Simulation summary

Q: What does r2SCAN-D4//PBE0-D3(BJ) give for the gas-phase reaction B(NHtBu)3 → B(NH2)(NHtBu)2 + Me2C=CH2 (remark: not checked against measurements)?
A: The enthalpy of reaction at 298 K is 55.4 kJ/mol.

Q: What does LAK on r2SCAN geometries give for an O atom (bonded to 2 In and 2 Zn; 3.13 Å from the defect) at an O vacancy (charge +2; the missing O was bonded to 4 In; nearest metals In at 2.2 Å, In at 2.5 Å, In at 2.6 Å, In at 2.6 Å and Zn at 2.9 Å) in amorphous In-Zn-O with In:Zn = 1:3 (remark: such values missed their lab check; a learned potential made the glass)?
A: The ¹⁷O quadrupolar coupling constant C_Q is 2.51 MHz.

Task: estimate the transition-state theory on r2SCAN+rVV10 result for the reaction MoO2Cl2 → MoOCl2* + O* at a full inhibitor layer of acetylacetone (enol) (bound by Hacac → C5H7O2* + ½ H2; 3.3 per nm²) on clean Mo(110) (cell footprint 1.54 nm², gas pressure set to 10 Pa) (remark: not checked against measurements; from a constrained structure, not a true saddle; the adsorbed precursor is ionized, so this holds only at about one per cell; the inhibitors move aside, over an unknown barrier; the top may be a constrained point on the way into the layer; with estimated vibrations).
Answer: Arrhenius activation energy of the reaction from the adsorbed state at 400 °C 0.33 eV, log10(A / s⁻¹) for the reaction from the adsorbed state at 400 °C 11.8, log10 of the rate constant from the adsorbed state in s⁻¹ at 400 °C 9.4 and log10(forward TOF / s⁻¹) at 400 °C, without the back reaction 2.0

Task: estimate the r2SCAN+rVV10//rev-vdW-DF2 result for an adlayer of CH3O on Al-terminated θ-CuAl2(001) (1.46 nm² cell) (remark: not checked against measurements; the surface itself rearranges; at best metastable in rev-vdW-DF2).
Answer: adlayer energy of formation normalized per adsorbate, 8.9 adsorbates per nm², reference gases CH4, H2O and H2 -0.28 eV

Task: estimate the transition-state theory on r2SCAN+rVV10 result for the reaction [C2H3O2]* + HfCp(OMe)3 → OMe* + [C2H3O2]Hf(C5H5)(OMe)2 (HfCp(OMe)3 = (cyclopentadienyl)trimethoxohafnium) at a full inhibitor layer of acetic acid (bound by AcOH + OH* → C2H3O2* + H2O; 3.4 per nm²) on a-SiO2 with an OH site density of 4.1 sites/nm² (cell footprint 1.45 nm², gas pressure set to 10 Pa) (remark: not checked against measurements; one patch of a glass that a learned potential made; the slab has a lower form; with estimated vibrations).
Answer: log₁₀ of the net reaction rate per surface site (s⁻¹) at 150 °C, side reactions ignored -5.3, log₁₀ of the net reaction rate per surface site (s⁻¹) at 250 °C, side reactions ignored -5.3 and log₁₀ of the net reaction rate per surface site (s⁻¹) at 350 °C, side reactions ignored -5.3

Q: What does transition-state theory with Eckart tunneling on ωB97M-V//ωB97X-D3(BJ) give for the gas-phase oxidative addition of N2H4 to Co(CO)3 to form Co(NH2)2(CO)3 (remark: this method missed its lab check on rates; may be far slower at low pressure)?
A: The common logarithm of the limiting high-pressure reaction probability per collision at 100 °C is -17.5, the common logarithm of the limiting high-pressure reaction probability per collision at 200 °C is -15.5, the common logarithm of the limiting high-pressure reaction probability per collision at 300 °C is -13.9 and the common logarithm of the limiting high-pressure reaction probability per collision at 400 °C is -12.7.

Task: estimate the rev-vdW-DF2 result for adsorbed Al(acac)(CH3)2 on ruthenium (0001) (acac: acetylacetonate) (remark: a pose with a barely broken bond is lower; some starts fell apart, so it may be short-lived).
Answer: shortest adsorbate-to-substrate Al–Ru bond distance 3.16 Å, shortest adsorbate-to-substrate C–Ru bond distance 2.20 Å, shortest adsorbate-to-substrate H–Ru bond distance 1.98 Å, shortest adsorbate-to-substrate O–Ru bond distance 2.10 Å, maximum Al-C bond length within the adsorbate 2.00 Å and longest C–C bond in the adsorbed species 1.52 Å

Q: What does DFT-r2SCAN give for a periodically ordered alloy containing 1 C_Si per 32 Si lattice sites in Si (Fd-3m) (I-43m Si31C simulation cell, zero net charge)?
A: The average cell edge a reduced to the host unit cell is 5.369 Å and the volume difference from the pure host crystal per carbon atom is -24.8 Å3.

Task: estimate the rev-vdW-DF2//r2SCAN+rVV10 result for Hf(NMe2)4 adsorbed on 4H-SiC(0001), with one H on each top Si atom (molecular adsorption, coverage 1.02 nm⁻²) (remark: not checked against measurements).
Answer: adsorption energy, negative when adsorption is favourable -0.56 eV

Q: What does DFT-r2SCAN give for substitutional Os on the Si site in beta-Si3N4 (P6_3/m) (spin-polarized, total moment 2 μB at charge state -4 and 1 μB at charge state -5, not the lowest-energy structure but a metastable one at charge state -5) (remark: one charge is never the lowest (negative U); the spin is unsure; an unsure charge correction)?
A: The total mass-weighted distortion ΔQ (-4/-5) is 3.50 amu^½ Å and the peak atomic displacement for the -4/-5 charge-state pair is 0.46 Å.

Q: What does scalar-relativistic r2SCAN give for an isolated pair of neutral Mo and Hg atoms (lowest electronic state found, classical scattering by the repulsive part of the potential, by centre-of-mass energy) (remark: not checked against measurements)?
A: The diffusion cross-section Q⁽¹⁾ at E = 100 eV is 5.49 Å², the diffusion cross-section Q⁽¹⁾ at E = 300 eV is 3.52 Å², the diffusion cross-section Q⁽¹⁾ at E = 1000 eV is 2.05 Å² and the diffusion cross-section Q⁽¹⁾ at E = 3000 eV is 1.15 Å².

Task: estimate the r2SCAN+rVV10 result for InEt3 adsorbed on bare β-Ga2O3(010) (molecular adsorption, coverage 0.73 nm⁻²) (remark: partly dissociated, with a bond stretched by over 18%; the surface is metastable, as it has a lower form; at best metastable, as a reacted form is lower in r2SCAN+rVV10; a bond of the surface opens).
Answer: surface deformation energy 1.54 eV, deformation energy of the adsorbate 2.47 eV, interaction energy of adsorbate and substrate frozen in their adsorbed geometries -6.59 eV and E_ads,nl (nonlocal dispersion part of the adsorption energy) -0.55 eV

Task: estimate the optB88-vdW//rev-vdW-DF2 result for an adlayer of WCp on W(110) (simulation cell of 1.78 nm² in the surface plane) (remark: not checked against measurements; at best metastable in rev-vdW-DF2).
Answer: adsorbate formation energy averaged over the layer, 4.5 nm⁻², with chemical potentials set by W(s), CH4(g) and H2(g) 5.10 eV

Q: What does DFT-r2SCAN give for polar orthorhombic (Pca21) HfO2 with Ni on 3.12% of the cation sites and compensating vacancies on 1.56% of the O sites (stress-free, one quasi-random Hf31NiO63 cell, uniform polarization reversal with oxygen crossing the cation planes, through Pbcm) (remark: not checked against measurements)?
A: The ΔE_sw (switching barrier) is 177.6 meV per formula unit, the energy difference between the reversed and initial states at fixed dopant positions is 0.0 meV per formula unit and the spontaneous polarization P_s (half the switched charge along c) is 68.8 μC cm⁻².

Task: estimate the r2SCAN-D4/SMD//B3LYP-D4 with no outer waters result for [Ni(NH3)3(H2O)3]²⁺(aq) + NH3(aq) ⇌ [Ni(NH3)4(H2O)2]²⁺(aq) + H2O (remark: the same calculation in ωB97M-V/SMD missed its lab check; the method's mean absolute error on like measurements is 8.8 log units).
Answer: log10 of the stability constant at 25 °C 3.9

Task: estimate the DFT-r2SCAN result for the N interstitial next to the H interstitial in monoclinic HfO2 (P2_1/c) (spin-polarized, total moment 0 μB at charge state +2 and 1 μB at charge state +1, not the lowest-energy structure but a metastable one at charge state +1) (remark: a lower electronic state was found; one charge is never the lowest (negative U); one vibration describes it poorly; the host also self-traps holes; such barriers missed their lab check, and real ones can be far lower).
Answer: classical hole capture barrier at charge +1 from the configuration coordinate diagram 0.29 eV

Task: estimate the ωB97M-V/SMD//B3LYP-D4 result for Si–O bond cleavage in Si(OH)3-OSiH3 (a cluster model of SiO2) by HF in aqueous solution (1 further explicit water, etchant at 1 mol/L, associative path) (remark: this method missed its lab check; in ωB97M-V/SMD it lies below a neighboring minimum, so is no barrier from that side).
Answer: free energy at 25 °C of the third activated complex (cleavage of the Si-O bond) with the separated reactants taken as zero 32.9 kJ/mol

Q: What does r2SCAN on r2SCAN+rVV10 geometries give for an F atom (in C4F6, which has no bond to the surface; bonded to C; F-C 1.34 Å; one of 4 alike) of reacted octafluorocyclobutane (split into C4F6 (with no bond to the surface) and 2 × F (on Si)) on pristine (010) facet of Pnma NiSi (smallest lattice constant b) (at a coverage of 0.89/nm²) (remark: the thin slab distorts; the surface is metastable, as it has a lower form; other products may be lower)?
A: The F Bader charge (ground state) is -0.65 e and the spread of the F 1s initial-state shifts across like atoms (highest minus lowest) is 0.21 eV.

Q: What does harmonic transition-state theory on optB88-vdW//rev-vdW-DF2 give for the reaction Al(CH3CH(CH2)CH3)3F* + RuF4* → Al(CH3CH(CH2)CH3)2F* + Ru(CH3CH(CH2)CH3)F4* on Al-terminated RuAl(100) (remark: the same calculation in rev-vdW-DF2 missed its lab check on barriers; the barrier may be too low, as DFT didn't follow the whole path)?
A: The log10(k_f/s⁻¹) at 200 °C, per site at unit coverages is 0.6, the log10(k_f/s⁻¹) at 300 °C, per site at unit coverages is 2.6, the log10(k_f/s⁻¹) at 400 °C, per site at unit coverages is 4.1 and the log10(k_rev/s⁻¹) at 300 °C, per site at unit coverages is 4.7.

Q: What does optB88-vdW//rev-vdW-DF2 give for Al(CH3CH(CH3)O)(N(CH3)2)2 adsorbed on Al-terminated γ-TiAl(110) (remark: the same calculation in rev-vdW-DF2 missed its lab check on binding energies)?
A: The harmonic Gibbs free energy of adsorption at 10 Pa and 200 °C is -1.42 eV, the harmonic Gibbs free energy of adsorption at 10 Pa and 300 °C is -1.06 eV and the harmonic Gibbs free energy of adsorption at 10 Pa and 400 °C is -0.71 eV.

Task: estimate the HSE06 on r2SCAN geometries result for a Zn atom (bonded to 4 O; 2.89 Å from the defect) at interstitial H (charge +1; as a hydroxyl; nearest metals Ga at 2.5 Å, Ga at 2.6 Å, In at 2.6 Å, In at 2.7 Å and In at 2.7 Å) in amorphous InGaZnO4 cooled from the melt at 3 K/ps (remark: such values missed their lab check; a learned potential made the glass; the sign means little, as η is near 1).
Answer: C_Q(⁶⁷Zn) -28.9 MHz

Q: What does HSE06 on r2SCAN geometries give for ZnO (space group P63mc) doped with 1.2×10²¹ cm⁻³ H (2.78% of the O sublattice) (ordered neutral dopants, r2SCAN lattice parameters of the pristine host, site symmetry 3m, spin-orbit coupling neglected) (remark: not checked against measurements; another form is close in energy, and other methods may prefer it)?
A: The Fermi level relative to the conduction band minimum is 0.983 eV.

Task: estimate the DFT-r2SCAN result for Al-terminated L12 Al3Li(100) with a flat, clean surface (1×1 surface unit cell).
Answer: relative change of the spacing between the first and second atomic layers on relaxation 0.3 %

Q: What does HSE06 on r2SCAN geometries give for a Ga atom (bonded to 4 O at 1.80 to 1.91 Å) in amorphous Ga-Zn oxide (Ga:Zn = 1:2) (defect-free, quenched sample 2) (remark: such values missed their lab check; a learned potential made the glass)?
A: The quadrupole interaction constant C_Q of the ⁷¹Ga nucleus is -19.8 MHz.

Task: estimate the r2SCAN + a Boltzmann size-effect model result for B19 AuCd (single-crystalline, (100) top surface, in-plane current with I ⟂ [010], specularity parameter p = 0 at all surfaces) (remark: not checked against measurements; its bulk resistivity comes from a calculation that missed its lab check).
Answer: ρ(295 K) of a square wire, w = h = 5 nm 30.3 micro-ohm cm, ρ(295 K) of a square wire, w = h = 10 nm 18.9 micro-ohm cm and ρ(295 K) of a square wire, w = h = 20 nm 13.2 micro-ohm cm

Q: What does r2SCAN+rVV10 give for a 3-atom Sn cluster on hydroxylated α-Al2O3(0001), with 15.3 bridging OH per nm² (lowest flat-lying form) (remark: may include a change of the surface itself; the flat form isn't level)?
A: The shortest Sn-Sn bond length in the cluster is 2.86 Å, the minimum distance to surface O atoms is 2.36 Å, the total Bader charge of the cluster is 0.08 e, the Hirshfeld-partitioned net spin moment on the supported cluster is 1.7 Bohr magnetons and the adhesion energy of the cluster to the support, without cluster relaxation energy (positive = attractive) is 1.19 eV.

Q: What does r2SCAN+rVV10 give for a free-standing (011) slab of polar orthorhombic (Pca21) ZrO2 with 8 cation layers (1 × (2 F in place of one O) on each side of the 38 Å² cell, polar c-axis, sides named by the as-cut polarization direction) (remark: not checked against measurements; the film left that phase as it relaxed, and what it became depends on the search)?
A: The Δd_1,2/d_bulk (cation layers counted from the positive-polarization face) is -16.9 %, the Δd_2,3/d_bulk (cation layers counted from the positive-polarization face) is 10.3 %, the Δd_3,4/d_bulk (cation layers counted from the positive-polarization face) is -4.0 %, the Δd_4,5/d_bulk (cation layers counted from the positive-polarization face) is 7.6 %, the Δd_5,6/d_bulk (cation layers counted from the positive-polarization face) is -3.9 % and the Δd_6,7/d_bulk (cation layers counted from the positive-polarization face) is 10.7 %.

Q: What does r2SCAN+rVV10 give for the tetragonal (P42/nmc) phase of ZrO2 doped with Be on 3.12% of cation sites, with 1.56% of the O sites vacant for charge compensation (in-plane lattice fixed to the polar phase's (111) plane at 0% biaxial strain, most stable orientation of this phase, one Zr31BeO63 special quasirandom structure) (remark: not checked against measurements)?
A: The shortest lattice parameter of the pseudocubic cell is 5.074 Å, the intermediate pseudocubic lattice parameter is 5.084 Å and the largest pseudocubic lattice parameter is 5.195 Å.

Task: estimate the r2SCAN+rVV10//rev-vdW-DF2 result for loss of one H atom from adsorbed CH3OH to the surface, forming CH3O* and H*, on Si-terminated TaSi2(10-12) (remark: not checked against measurements).
Answer: reaction energy with each species adsorbed separately -1.28 eV

Task: estimate the r2SCAN+rVV10 result for untwisted double-layer MoS2 with staggered AbA BcB stacking order (layers pressed together at 0.5 GPa, registry given from bottom to top, anions as capital letters) (remark: not checked against measurements).
Answer: interlayer electron transfer (bottom to top) 1.98 ×10¹² cm⁻²

Task: estimate the DFT-r2SCAN result for one added water molecule (whole or as two hydroxyls) in amorphous Ga-Zn oxide (Ga:Zn = 1:1) (at a site beside a void where it rests at charge 0 as two hydroxyls, with O bonded to Zn at 1.93 Å, Zn at 2.00 Å, Zn at 2.10 Å, and O bonded to Zn at 1.90 Å, Fermi level at the conduction band minimum, against water vapour) (remark: a learned potential made the glass; not checked against measurements, and a related check on crystals missed; without dispersion; one site in one model).
Answer: formation energy in charge state 0 -0.74 eV

Q: What does ωB97X-D3(BJ) give for gaseous SiMe2 (name: dimethylsilicon)?
A: The Si(center)–C(ligand) distance is 1.896 Å and the C–Si–C angle is 98 deg.